{"compound": "K2AcPuS4", "space_group": "P2/m", "method": "r²SCAN+rVV10", "hole effective mass along the b axis [mₑ]": 2.5, "a-axis hole effective mass [mₑ]": 5.8, "hole effective mass perpendicular to the ab plane [mₑ]": 42}
{"compound": "IrSbS", "space_group": "P21/c", "method": "DFT-r2SCAN", "formation energy [eV/atom]": -0.6}
{"compound": "FrGdO2", "space_group": "P63/mmc", "system": "155Gd Mössbauer spectrum", "method": "DFT-r2SCAN", "isomer shift δ at the Gd site referred to a source embedded in SmPd3 [mm/s]": 0.53, "quadrupole coupling eQV_zz at the Gd site [mm/s]": 9.99, "principal component of the electric field gradient at the gadolinium site [×10²¹ V/m²]": 22.7, "Gd quadrupolar asymmetry parameter ηQ": 0.00}
{"compound": "Ni3Rh2Cu", "space_group": "Fddd", "method": "DFT-r2SCAN", "occupation n_3d per Ni atom": 8.8, "occupied Ni 3d band centre relative to EF [eV]": -2.13, "occupation n_4d per Rh atom": 8.4, "occupied Rh 4d band centre relative to EF [eV]": -3.01, "occupation n_3d per Cu atom": 9.7, "occupied Cu 3d band centre relative to EF [eV]": -2.94}
{"compound": "CuScW2O8", "space_group": "P-1", "method": "DFT-r2SCAN", "electron band mass [mₑ]": 1.90}
{"compound": "TlMn2Br6", "space_group": "P-31m", "method": "r²SCAN+U+rVV10", "formation energy [eV/atom]": -1.0}
{"compound": "CsSrMnCl6", "space_group": "C2", "method": "r²SCAN+U+rVV10", "energy above the convex hull [meV/atom]": 105, "density [g/cc]": 2.66}
{"compound": "Na4FeSbO6", "space_group": "C2", "method": "r²SCAN+U", "electron effective mass along the b axis [mₑ]": 2.9, "conduction-band effective mass at 2° from the a axis [mₑ]": 5.0}
{"compound": "LaAg6Al2", "space_group": "P4/mmm", "method": "DFT-r2SCAN", "bulk modulus K [GPa]": 87}
{"compound": "YMg2Cr3S8", "space_group": "R-3m", "method": "DFT-r2SCAN", "second-order elastic constant C11 [GPa]": 126, "second-order elastic constant C12 [GPa]": 52.1, "second-order elastic constant C13 [GPa]": 51.2, "second-order elastic constant C33 [GPa]": 138, "second-order elastic constant C44 [GPa]": 25.3, "second-order elastic constant C14 [GPa]": 9.6}
{"compound": "Li3US4", "space_group": "P2/c", "method": "DFT-HSE06", "calculated band-gap energy [eV]": 2.4}
{"compound": "Ba2Mg", "space_group": "Pnma", "method": "DFT-r2SCAN", "ωp [eV]": 0.73, "rms Fermi velocity ⟨v_F²⟩^(1/2) [×10⁵ m/s]": 1.71, "figure of merit ρ0λ [×10⁻¹⁶ Ω m²]": 178, "min. plasma freq. [eV]": 0.57, "maximum plasma energy ħω_p [eV]": 0.80, "ρ × λ (best axis) [×10⁻¹⁶ Ω m²]": 153}
{"compound": "Mg2Pd7Sb2", "space_group": "Imm2", "method": "DFT-r2SCAN", "4d-projected local density of states at the Fermi level per eV per palladium atom": 0.23, "5s-projected local density of states at the Fermi level per eV per antimony atom": 0.073, "5p-projected local density of states at the Fermi level per eV per antimony atom": 0.46}
{"compound": "Sr2BiVO6", "space_group": "Cmc21", "method": "DFT-r2SCAN", "bulk modulus K [GPa]": 58}
{"compound": "Ba2SiTe4", "space_group": "Pnma", "method": "r²SCAN+rVV10", "nearest-neighbour Si–Te distance [angstrom]": 2.48, "nearest-neighbour Ba–Te distance [angstrom]": 3.42}
{"compound": "CoUSe3", "space_group": "Pnma", "method": "DFT-r2SCAN", "mean atomic volume [A^3/atom]": 21}
{"compound": "SrMgAu4Al2", "space_group": "R-3m", "method": "DFT-r2SCAN", "mean atomic volume [A^3/atom]": 20}
{"compound": "Cu2PSe3", "space_group": "Imm2", "method": "DFT-r2SCAN", "principal component of the electric field gradient at the copper site [×10²¹ V/m²]": -0.93, "Cu quadrupolar asymmetry parameter ηQ": 0.17, "magnitude of CQ(Cu) [MHz]": 4.93, "highest-frequency Cu NQR line [MHz]": 2.48, "principal component of the electric field gradient at the phosphorus site [×10²¹ V/m²]": -4.30, "P quadrupolar asymmetry parameter ηQ": 0.38}
{"compound": "Hf2CoSb", "space_group": "P21/m", "method": "DFT-r2SCAN", "formation energy [eV/atom]": -0.5}
{"compound": "Y3Au2In", "space_group": "P4/mmm", "method": "DFT-r2SCAN", "R(450 nm) [%]": 48, "R(550 nm) [%]": 48, "R(633 nm) [%]": 51, "R(650 nm) [%]": 52}
{"compound": "Na4ReO5", "space_group": "P-1", "method": "DFT-r2SCAN", "me* (DOS) [mₑ]": 7.0, "effective DOS Nc (T = 300 K) [cm^-3]": 4.6e+20, "energy offset of the next same-spin conduction band [eV]": 0.06, "ΔE from CBM to opposite-spin CBM [eV]": 0.32, "hole eff. mass [mₑ]": 19, "hole density-of-states effective mass [mₑ]": 11}
{"compound": "CsIn2PuCl6", "space_group": "C2", "method": "r²SCAN+U", "mean atomic volume [A^3/atom]": 38}
{"compound": "BaSn4", "space_group": "I4/mmm", "method": "DFT-r2SCAN", "imaginary dielectric function ε2 (interband only) at 0.5 eV": 41, "imaginary dielectric function ε2 (interband only) at 0.75 eV": 26, "imaginary dielectric function ε2 (interband only) at 1 eV": 19, "imaginary dielectric function ε2 (interband only) at 1.25 eV": 18, "imaginary dielectric function ε2 (interband only) at 1.5 eV": 17, "imaginary dielectric function ε2 (interband only) at 2 eV": 20}
{"compound": "Bi7Ir3O18", "space_group": "Cm", "method": "DFT-r2SCAN", "second-order elastic constant C11 [GPa]": 152, "second-order elastic constant C12 [GPa]": 46.3, "second-order elastic constant C13 [GPa]": 43.1, "second-order elastic constant C22 [GPa]": 232, "second-order elastic constant C23 [GPa]": 77.4, "second-order elastic constant C33 [GPa]": 204}